First-principles data

Task: estimate the LAK on r2SCAN geometries result for an H atom (neighbours Ga at 1.66 Å (which has 3 O), Zn at 1.75 Å (3 O); nearest O at 2.65 and 2.68 Å) at an O vacancy holding one H (charge 0; as H on metal; the missing O was bonded to 1 In, 1 Ga and 2 Zn; nearest metals Ga at 1.9 Å, Zn at 2.0 Å, In at 2.2 Å, Zn at 2.7 Å and Ga at 3.5 Å) in low-density amorphous InGaZnO4 (5.53 g/cm³) (remark: not checked against measurements; a learned potential made the glass; it may ionize in a larger cell; this form is never the stable one in HSE06).
Answer: isotropic ¹H hyperfine coupling 33.1 MHz, principal ¹H hyperfine value (smallest in size) 28.1 MHz, principal ¹H hyperfine value (middle in size) 28.9 MHz and principal ¹H hyperfine value (largest in size) 42.4 MHz